Calculated properties

MACE-MPA-0 (machine-learned potential) predicts that FePd$_{4}$ (space group R$\bar{3}$m) has a shear modulus (VRH average) of 55.27 GPa, a polycrystalline Young's modulus (Hill) of 147.9 GPa, an elastic tensor component C$_{11}$ of 241.6 GPa, an elastic tensor component C$_{12}$ of 114.3 GPa, an elastic tensor component C$_{13}$ of 96.72 GPa and an elastic tensor component C$_{33}$ of 275.4 GPa.